Simulation summary

formula  symmetry  system  method  remark  result
α-gallium nitride  -  interstitial Al (Al_i) diffusion, path: the lowest for long-range travel within one plane, charge +1  r2SCAN  not checked against measurements  migration barrier 1.52 eV
clean Si(100)-p(2×2) surface with asymmetric dimers  -  Cl atom (bonded to Ta; Cl-Ta 2.25 Å; one of 2 alike) of intact adsorbed TaCl5, adsorption density 0.85 nm⁻²  r2SCAN on r2SCAN+rVV10 geometries  partly dissociated, with a bond stretched by over 18%; at best metastable, as a reacted form is lower; less sure, as electrons probably drifted into a level that the hole pulls down  Bader charge of Cl (with the core hole, counting its charge) 0.08 e; adsorbate's gain of Bader electrons with the core hole (which overstates the charge transfer) 0.45
amorphous-phase Ga2O3  -  O atom (bonded to 3 Ga; 3.27 Å from the defect) at an O vacancy (charge +2; the missing O was bonded to 4 Ga; nearest metals Ga at 2.1 Å, Ga at 2.2 Å, Ga at 2.3 Å, Ga at 2.4 Å and Ga at 3.3 Å)  r2SCAN  not checked against measurements; a learned potential made the glass; without the cell's charged background, about 0.2 eV higher per unit of positive charge; with the core hole its sign may differ  initial-state O 1s binding-energy shift (relative to its element's mean in the defect-free film) 0.61 eV; initial-state O 1s binding-energy shift (relative to the same atom without the defect) 0.20 eV
polar orthorhombic (Pca21) ZrO2 with Y on 12.5% of the cation sites and Mo on 6.25% of the cation sites  -  stress-free, one quasi-random Zr26Y4Mo2O64 cell  r2SCAN+rVV10  -  mean static permittivity (at fixed strain) 26.6; static permittivity along the long axis a (at fixed strain) 21.3; static permittivity along b (at fixed strain) 29.0; static permittivity along the polar axis c (at fixed strain) 29.7
rhodium  Fm-3m  Mo_Rh  optB86b-vdW on r2SCAN geometries  not checked against measurements  solution energy (against bulk Mo) -0.99 eV
wurtzite AlN  P63mc  interstitial N, in its lowest form at each charge  HSE06  not checked against measurements  transition level above valence band (+1/0) 2.20 eV; pressure coefficient of the transition level's height above the valence band (+1/0) -4 meV/GPa; pressure coefficient of the transition level's depth below the conduction band (+1/0) 48 meV/GPa
gas-phase ion-pair dissociation e⁻ + SeS2 → SeS⁺ + S⁻ + e⁻  -  -  B2GP-PLYP-D3(BJ)//ωB97X-D3(BJ)  not checked against measurements  thermochemical threshold energy at 0 K 9.13 eV
La4C2Cl5  Immm  r2SCAN structure, axes a < b < c  LAK + Boltzmann transport with a constant mean free path  the same calculation in r2SCAN missed its lab check; without dispersion, so weakly bound layers or chains may lie too far apart; may not be converged; so anisotropic that a polycrystal's value can lie far from the mean; numerically unsure, as it hardly conducts in one direction  apparent carrier density from the size of the mean Hall coefficient at 295 K 0.637 ×10²² cm⁻³
amorphous-phase InGaZnO4  -  hydroxyl's O at interstitial H (charge +1)  r2SCAN with half a core hole  such values missed their lab check; a learned potential made the glass; some sites aren't minima in HSE06; some sites include a lasting rearrangement of the glass  shift of the onset of the O K-edge absorption (relative to the same atom without the defect, mean over the 8 sites where it's bonded to 1 In, 1 Ga and 1 Zn) 2.07 eV; shift of the onset of the O K-edge absorption (relative to the same atom without the defect, mean over the 4 sites where it's bonded to 1 In and 1 Zn) 1.41 eV; shift of the onset of the O K-edge absorption (relative to the same atom without the defect, mean over the 11 sites where it's bonded to 1 In and 2 Zn) 2.11 eV; shift of the centroid of the O K-edge absorption (relative to the same atom without the defect, mean over 61 sites) 1.32 eV; shift of the centroid of the O K-edge absorption (relative to the same atom without the defect, lowest of 61 sites) 0.74 eV; shift of the centroid of the O K-edge absorption (relative to the same atom without the defect, highest of 61 sites) 1.89 eV
Sc-terminated ScSi(010) with one Si atom 5.4 Å below the surface replaced by W  -  axes c < a < b  r2SCAN+rVV10 on rescaled rev-vdW-DF2 geometries  the same calculation in rev-vdW-DF2 missed its lab check on pure metals; run without spin, though it may be magnetic  substitution energy (W taken from solid W, Si returned to solid Si) 4.03 eV
methylated amorphous SiO2 with 2.8 Si-CH3/nm² and 1.4 OH/nm² (model of SiOCH)  -  (cyclopentadienyl)trimethoxohafnium adsorbed, lateral cell area: 1.45 nm²  rev-vdW-DF2//r2SCAN+rVV10  not checked against measurements; one patch of a glass that a learned potential made; the slab may have a lower form  molecular adsorption energy (negative if bound) -0.92 eV
monoclinic (P21/c) Hf0.5Zr0.5O2 with Y on 6.25% of the cation sites, Ga on 6.25% of the cation sites and compensating vacancies on 3.12% of the O sites  -  stress-free, one quasi-random Hf14Zr14Y2Ga2O62 cell  HSE06  not checked against measurements  shortest edge of the pseudocubic cell 5.153 Å; middle edge of the pseudocubic cell 5.177 Å; longest edge of the pseudocubic cell 5.316 Å
gaseous (1,5-cyclooctadiene)(ethylcyclopentadienyl)iridium (Ir(EtCp)(cod))  -  C atom (bonded to 3 H and C), single molecule in vacuum  r2SCAN on r2SCAN+rVV10 geometries  -  Bader charge of C (ground state) 0.01 e; Bader charge of C (with the core hole, counting its charge) -1.12 e
CH2NC(CH3)NC adsorbed on the Ir (111) facet  -  -  rev-vdW-DF2  this method missed its lab check  formation energy (against CH4(g), NH3(g) and H2(g)) 3.95 eV
clean bixbyite In2O3(111) surface  -  surface In atom (bonded to 5 O, and to Cl of the adsorbate; 1.0 Å below the adsorbate-free surface's top heavy atom; one of 2 alike) beside the adsorbed product of the step HfCl4 → HfCl3* + Cl*, adsorption density 0.56 nm⁻²  r2SCAN ΔSCF on r2SCAN+rVV10 geometries  its lab check passed, but had no case like this; its calibration, in a metal, may not carry over; the product may have lower forms  core-level In 3d5/2 binding energy (from the vacuum level of the adsorbate-free surface, calibrated to one measured line) 449.46 eV
gaseous PCl2(OEt)  -  name: dichloro(ethoxy)phosphine  ωB97M-V//ωB97X-D3(BJ)  -  Cl 3p share of the orbital emptied by vertical ionization 43 %; P 3p share of the orbital emptied by vertical ionization 29 %; P 3s share of the orbital emptied by vertical ionization 19 %; root-mean-square radius of the orbital emptied by vertical ionization 1.9 Å